Q: What does r²SCAN+rVV10 give for Cd_Mo in 2H-MoTe2 (space group #194) (remark: the spin is unsure)?
A: The number of unpaired electrons in the +2 charge state is 2 and the local magnetic moment on the Cd atom in charge state +2, within its PAW sphere is 0.03 μ_B.

Task: estimate the r²SCAN result for vanadium (V, which isn't a vacancy) on Pb's site in tetragonal PbTiO3 (space group P4mm).
Answer: number of unpaired electrons in the +3 charge state 0.0, number of unpaired electrons in the +1 charge state 2, number of unpaired electrons in the 0 charge state 3, local magnetic moment on the V atom in charge state +1, within its PAW sphere 1.82 μ_B and local magnetic moment on the V atom in charge state 0, within its PAW sphere 2.41 μ_B

Q: What does r²SCAN give for Sr_B in Al7BN8 (space group #8) (alloy with an ordered atomic arrangement)?
A: The number of unpaired electrons in the 0 charge state is 1 and the number of unpaired electrons in the -1 charge state is 0.0.

Q: What does r²SCAN give for Ir on Si's site in Si2CN4 (space group Aea2) (remark: the spin is unsure)?
A: The number of unpaired electrons in the -4 charge state is 1, the local magnetic moment on the Ir atom in charge state +2, within its PAW sphere is 0.27 μ_B, the local magnetic moment on the Ir atom in charge state 0, within its PAW sphere is 0.55 μ_B, the local magnetic moment on the Ir atom in charge state -2, within its PAW sphere is 0.62 μ_B and the local magnetic moment on the Ir atom in charge state -4, within its PAW sphere is 0.74 μ_B.

Q: What does r²SCAN give for Si_i in cubic Sc2O3 (remark: the spin is unsure; a lower state may be missing)?
A: The number of unpaired electrons in the +1 charge state is 1.

Q: What does r²SCAN+rVV10 give for interstitial Mn in ZnTe (space group F-43m) (remark: a lower state may be missing)?
A: The number of unpaired electrons in the +2 charge state is 5 and the local magnetic moment on the Mn atom in charge state +2, within its PAW sphere is 4.35 μ_B.

Task: estimate the r²SCAN+rVV10 result for Au_i in monoclinic As2Se3 (remark: the spin is unsure; a lower state may be missing).
Answer: number of unpaired electrons in the +3 charge state 0.0, number of unpaired electrons in the +2 charge state 1, number of unpaired electrons in the +1 charge state 0.0, number of unpaired electrons in the -1 charge state 0.0 and local magnetic moment on the Au atom in charge state +2, within its PAW sphere 0.20 μ_B

Task: estimate the r²SCAN+rVV10 result for Pb_Al in ordered Ga0.5Al0.5Sb (space group #115) (alloy with an ordered atomic arrangement).
Answer: number of unpaired electrons in the +1 charge state 0.0, number of unpaired electrons in the 0 charge state 1 and local magnetic moment on the Pb atom in charge state 0, within its PAW sphere 0.07 μ_B

Q: What does r²SCAN give for Pd_Ta in ferroelectric TaLiO3 (remark: the spin is unsure)?
A: The number of unpaired electrons in the +2 charge state is 3, the number of unpaired electrons in the +1 charge state is 2, the number of unpaired electrons in the 0 charge state is 1, the number of unpaired electrons in the -1 charge state is 0.0, the number of unpaired electrons in the -2 charge state is 1 and the number of unpaired electrons in the -3 charge state is 2.

Task: estimate the r²SCAN result for Cd_Al in ordered AlSb0.125As0.875 (space group #216) (site 16e of an ordered alloy, neighbours 3×As and 1×Sb, ⟨d⟩ = 2.49 Å).
Answer: number of unpaired electrons in the 0 charge state 1 and number of unpaired electrons in the -1 charge state 0.0